{"formula": "O-terminated TiN(111) with 1 ML O on the sites of the next N layer and H on 1/3 of the O atoms", "case": "(1-ethyl-1,4-cyclohexadiene)(ethylbenzene)ruthenium adsorbed, 0.93 nm² cell", "xc": "r²SCAN+rVV10", "remark": "crowded by its periodic images", "d(H_ads–Ti_surf), shortest [angstrom]": 2.89, "maximum Ru-C bond strain in the molecule on adsorption [%]": 3, "net charge of the adsorbed molecule by Bader charge analysis [e]": 0.05}